DFT results

| Crystal | System | Functional | Remark | Result |
|---|---|---|---|---|
| an O vacancy near the interface of SiO2 on the polar faces of GaN | 1.2 Å into the amorphous SiO2 from interface 1, the Ga face, (0001), of GaN against SiO2, at a site bonded to 1 Ga + 1 Si | HSE06 | one site in one model; this method missed its lab check | effective correlation energy U_eff at charge state +1 -0.58 eV |
| interstitial H near the interface of GeO2 on Ge(001) | 6.3 Å into the Ge from interface 1, bonded to 2 Ge at charge +1, bonded to 1 Ge at charge -1 | TASK | one site in one model; its depth differs with its charge; the same calculation in HSE06 missed its lab check | effective correlation energy U_eff at charge state 0 -0.48 eV |
| an interstitial O2 molecule in amorphous InGaZnO4 of low density (5.24 g/cm³) | at a site beside a void where it rests at charge 0 as a triplet O2 molecule, with O bonded to no metal, and O bonded to Zn at 2.40 Å | HSE06 | a learned potential made the glass; not checked against measurements, and a related check on crystals missed; one site in one model | effective two-electron correlation energy (U_eff) 0.36 eV |
| H interstitial near the nitrided SiO$_{2}$/4H-SiC interface on the polar faces | 1.5 Å into the amorphous SiO2 from interface 1, the Si face, (0001), of 4H-SiC against nitrided SiO2, bonded to 1 C at charge +2, bonded to 1 C at charge -1 | HSE06 | one site in one model; includes a wider rearrangement of the stack; not converged with the cell's size; this method missed its lab check | effective correlation energy U_eff at charge state +1 1.98 eV; effective correlation energy U_eff at charge state 0 1.22 eV |
| substitutional N at the O site in a-InGaZnO with In:Ga:Zn = 2:3:1 | at an O site originally bonded to Ga at 1.87 Å, In at 2.12 Å, In at 2.14 Å | DD-PBE0 | a learned potential made the glass; not checked against measurements, and a related check on crystals missed; a single hole may be bound too weakly; one site in one model | effective two-electron correlation energy (U_eff) -0.08 eV |
| O vacancy near the interface of orthorhombic Hf$_{0.5}$Zr$_{0.5}$O$_{2}$(100) on amorphous SiO$_{2}$ | 4.5 Å into the orthorhombic Hf0.5Zr0.5O2 from interface 2, at a site bonded to 1 Hf + 2 Zr | HSE06 | one site in one model; this method missed its lab check | effective correlation energy U_eff at charge state +1 0.36 eV; effective correlation energy U_eff at charge state 0 1.08 eV; effective correlation energy U_eff at charge state -1 -0.01 eV |
| peroxide defect (q = +2) formed by hole self-trapping in amorphous Ga-Zn oxide with Ga:Zn = 2:1 | on atoms within a few Å of an O site at the top of the valence band, originally bonded to Zn at 1.81 Å, Zn at 1.84 Å, Zn at 1.91 Å | HSE06 | a learned potential made the glass; not checked against measurements, and a related check on crystals missed; a single hole may be bound too weakly; one site in one model | effective two-electron correlation energy (U_eff) -0.65 eV |
| V_O close to the interface in SiO$_{2}$/Si(001) model 2 | 2.5 Å into the amorphous SiO2 from interface 1, at a site bonded to 2 Si | HSE06 | one site in one model; this method missed its lab check | effective correlation energy U_eff at charge state +1 -1.65 eV |
| O at an interstitial site in amorphous In-Ga-Zn oxide (In:Ga:Zn = 4:1:1 at. ratio) | at a site where it rests at charge 0 as a peroxide ion, with O bonded to Zn at 2.08 Å, In at 2.16 Å, and O bonded to In at 2.18 Å, In at 2.31 Å, Zn at 2.36 Å | HSE06 (relaxed in HSE06) | a learned potential made the glass; not checked against measurements, and a related check on crystals missed; one site in one model | effective two-electron correlation energy (U_eff) -0.87 eV |
| substitutional N at the O site in a-InGaZnO with In:Ga:Zn = 1:2:1 | at an O site originally bonded to Ga at 1.82 Å, Ga at 1.90 Å, In at 2.20 Å | DD-PBE0 | a learned potential made the glass; not checked against measurements, and a related check on crystals missed; a single hole may be bound too weakly; one site in one model | effective two-electron correlation energy (U_eff) -0.03 eV |
| nitrogen incorporated in place of oxygen in the amorphous Ga$_{2}$O$_{3}$ network | at an O site originally bonded to Ga at 1.86 Å, Ga at 1.90 Å, Ga at 1.92 Å | r2SCAN | a learned potential made the glass; not checked against measurements, and a related check on crystals missed; a single hole may be bound too weakly; one site in one model | effective two-electron correlation energy (U_eff) 0.02 eV |
| vacant O site near the boundary between non-crystalline HfO$_{2}$ and non-crystalline InGa$_{3}$Zn$_{2}$O$_{8}$ | 1.7 Å into the amorphous InGa3Zn2O8 from interface 2, at a site bonded to 2 Ga + 1 In + 1 Zn | r2SCAN | one site in one model; a nearby site is lower; a lower state of another sort isn't counted; includes a wider rearrangement of the stack; not converged with the cell's size; a lower structure may be missing; the same calculation in HSE06 missed its lab check | effective correlation energy U_eff at charge state +1 -1.27 eV |
| an O vacancy near the interface of monoclinic HfO2(001) on amorphous SiO2 | 0.6 Å into the amorphous SiO2 from interface 2, at a site bonded to 1 Hf + 1 Si | TASK | one site in one model; the same calculation in HSE06 missed its lab check | effective correlation energy U_eff at charge state 0 2.13 eV; effective correlation energy U_eff at charge state -1 0.66 eV |
| N-doped amorphous In-Ga-O (one N_O, In:Ga = 2:1) | at an O site originally bonded to Ga at 1.81 Å, In at 2.14 Å, In at 2.28 Å | HSE06 | a learned potential made the glass; not checked against measurements, and a related check on crystals missed; a single hole may be bound too weakly; one site in one model | effective two-electron correlation energy (U_eff) 0.65 eV |
| O at an interstitial site in amorphous In-Ga-Zn oxide (In:Ga:Zn = 3:1:1 at. ratio) | at a site where it rests at charge 0 as a peroxide ion, with O bonded to In at 2.19 Å, In at 2.25 Å, and O bonded to Zn at 2.05 Å, In at 2.23 Å | HISS | a learned potential made the glass; not checked against measurements, and a related check on crystals missed; a single hole may be bound too weakly; one site in one model; includes a lasting rearrangement of the glass | effective two-electron correlation energy (U_eff) -0.88 eV |
| interstitial oxygen near the interface between amorphous Al$_{2}$O$_{3}$ and the underlying amorphous InGaZnO$_{4}$ | 1.5 Å into the amorphous InGaZnO4 from interface 1, bonded to 1 O at charge +2, bonded to 1 Al + 1 Ga at charge -2 | r2SCAN | one site in one model; includes a wider rearrangement of the stack; the defect moves or rebonds away from this site; not converged with the cell's size; its depth differs with its charge; the same calculation in HSE06 missed its lab check | effective correlation energy U_eff at charge state -1 -2.20 eV |
| interstitial O in amorphous In-Ga-Zn oxide (In:Ga:Zn = 5:1:6) | at a site where it rests at charge 0 as a peroxide ion, with O bonded to In at 2.20 Å, In at 2.28 Å, In at 2.55 Å, and O bonded to In at 2.23 Å, In at 2.28 Å, Zn at 2.40 Å | HSE06 (relaxed in HSE06) | a learned potential made the glass; not checked against measurements, and a related check on crystals missed; one site in one model; includes a lasting rearrangement of the glass | effective two-electron correlation energy (U_eff) -1.37 eV |
| an O vacancy near the interface of amorphous SiO2 on amorphous InGaZnO4 | 0.8 Å into the amorphous InGaZnO4 from interface 1, at a site bonded to 1 Ga + 1 In + 1 Si | HISS | one site in one model; a lower structure may be missing; the same calculation in HSE06 missed its lab check | effective correlation energy U_eff at charge state +1 -1.22 eV |
| an Al dangling bond (backed by three N) near the interface of Si3N4 on the polar faces of Al0.25Ga0.75N | 0.7 Å into the Al0.25Ga0.75N from interface 1, the metal face, (0001), of Al0.25Ga0.75N against Si3N4 | TASK | one site in one model; the same calculation in HSE06 failed its lab check on Si and SiC | effective correlation energy U_eff at charge state 0 1.10 eV |
| (O$_{2}$)_i in a-In$_{2}$O$_{3}$ | at a site beside a void where it rests at charge 0 as a triplet O2 molecule, with O bonded to In at 2.50 Å, and O bonded to no metal | r2SCAN | a learned potential made the glass; not checked against measurements, and a related check on crystals missed; one site in one model; in a larger cell the conduction band may take its electrons; includes a lasting rearrangement of the glass | effective two-electron correlation energy (U_eff) 1.06 eV |
| interstitial hydrogen near the interface between amorphous ZrO$_{2}$ and the underlying amorphous Al$_{2}$O$_{3}$ | 2.7 Å into the amorphous Al2O3 from interface 1, bonded to 1 O at charge +1, bonded to 1 Al at charge -1 | HISS | one site in one model; the same calculation in HSE06 missed its lab check | effective correlation energy U_eff at charge state 0 -3.62 eV |
| substitutional N at the O site in a-InGaZnO with In:Ga:Zn = 10:1:1 | at an O site originally bonded to Ga at 1.87 Å, In at 2.19 Å, In at 2.31 Å | r2SCAN | a learned potential made the glass; not checked against measurements, and a related check on crystals missed; a single hole may be bound too weakly; one site in one model; in a larger cell the conduction band may take its electrons | effective two-electron correlation energy (U_eff) 0.97 eV |
| vacant O site near the boundary between non-crystalline ZrO$_{2}$ and non-crystalline SiO$_{2}$ | 5.6 Å into the amorphous ZrO2 from interface 1, at a site bonded to 3 Zr | HISS | one site in one model; a lower structure may be missing; the same calculation in HSE06 missed its lab check | effective correlation energy U_eff at charge state +1 0.50 eV |
| N-doped amorphous Ga-Zn-O (one N_O, Ga:Zn = 5:1) | at an O site originally bonded to Ga at 1.90 Å, Ga at 1.92 Å, Zn at 2.01 Å, Zn at 2.12 Å | HSE06 (relaxed in HSE06) | a learned potential made the glass; not checked against measurements, and a related check on crystals missed; one site in one model | effective two-electron correlation energy (U_eff) -0.39 eV |
| an O vacancy near the interface of amorphous HfO2 on amorphous In2O3 | 6.5 Å into the amorphous In2O3 from interface 2, at a site bonded to 4 In | TASK | one site in one model; not converged with the cell's size; a lower structure may be missing; the same calculation in HSE06 missed its lab check | effective correlation energy U_eff at charge state +1 -1.52 eV |
| self-trapped holes (a peroxide at charge +2) in amorphous In-Ga oxide (In:Ga = 1:1) | on atoms within a few Å of an O site at the top of the valence band, originally bonded to In at 2.00 Å, In at 2.04 Å | HSE06 | a learned potential made the glass; not checked against measurements, and a related check on crystals missed; a single hole may be bound too weakly; one site in one model; includes a lasting rearrangement of the glass | effective two-electron correlation energy (U_eff) -0.52 eV |
| interstitial O in amorphous In-Ga-Zn oxide (In:Ga:Zn = 3:2:1) | at a site where it rests at charge 0 as a peroxide ion, with O bonded to Ga at 1.94 Å, Ga at 2.00 Å, and O bonded to Zn at 1.97 Å, Zn at 2.35 Å | HISS | a learned potential made the glass; not checked against measurements, and a related check on crystals missed; a single hole may be bound too weakly; one site in one model | effective two-electron correlation energy (U_eff) -0.21 eV |
| substitutional N at the O site in a-InGaZnO with In:Ga:Zn = 2:2:1 | at an O site originally bonded to Ga at 1.86 Å, In at 2.09 Å, In at 2.23 Å | HSE06 | a learned potential made the glass; not checked against measurements, and a related check on crystals missed; a single hole may be bound too weakly; one site in one model; includes a lasting rearrangement of the glass | effective two-electron correlation energy (U_eff) 0.34 eV |
| oxygen vacancy near the interface of (0001)-oriented Al$_{0.25}$Ga$_{0.75}$N with Al$_{2}$O$_{3}$ | 1.1 Å into the amorphous Al2O3 from interface 2, the N face, (000-1), of Al0.25Ga0.75N against Al2O3, at a site bonded to 3 Al | TASK | one site in one model; the defect moves or rebonds away from this site; not converged with the cell's size; the same calculation in HSE06 missed its lab check | effective correlation energy U_eff at charge state -1 0.42 eV |
| peroxide defect (q = +2) formed by hole self-trapping in amorphous In-Zn oxide with In:Zn = 2:1 | on atoms within a few Å of an O site at the top of the valence band, originally bonded to Zn at 1.90 Å, Zn at 2.06 Å, In at 2.19 Å, In at 2.34 Å | HSE06 (relaxed in HSE06) | a learned potential made the glass; not checked against measurements, and a related check on crystals missed; one site in one model | effective two-electron correlation energy (U_eff) -0.89 eV |
| peroxide center from intrinsic hole trapping (q = +2) in amorphous indium-gallium-zinc oxide with a metal atom ratio of 1:3:6 | on atoms within a few Å of an O site at the top of the valence band, originally bonded to Zn at 1.93 Å, Zn at 2.02 Å, Zn at 2.03 Å, Zn at 2.13 Å | HSE06 | a learned potential made the glass; not checked against measurements, and a related check on crystals missed; a single hole may be bound too weakly; one site in one model; includes a lasting rearrangement of the glass; a lower form of another sort isn't counted | effective two-electron correlation energy (U_eff) -0.93 eV |
| an N vacancy near the interface of Si3N4 on Si(001) | 0.1 Å into the Si from interface 1, at a site bonded to 3 Si | r2SCAN | one site in one model; the same calculation in HSE06 missed its lab check | effective correlation energy U_eff at charge state 0 0.46 eV |